Computed values

HSE06 hybrid DFT run on substitutional gallium (Ga_Al) near the interface in an amorphous Al2O3-on-InGa3Zn2O8 stack, both layers amorphous, a-Al2O3 side, 2.0 Å from interface 2, site with 4 O nearest neighbors (remark: one site in one model; the glass itself may hold the carrier; this method missed its lab check; includes rebonding) finished: vertical defect level above the valence band edge of amorphous InGa3Zn2O8, charge state +1 to 0 = 2.74 eV, structural relaxation energy after vertical charging, q = +1 to q = 0 = 1.79 eV, configuration-coordinate difference ΔQ between the +1 and 0 charge states = 6.4 amu^½ Å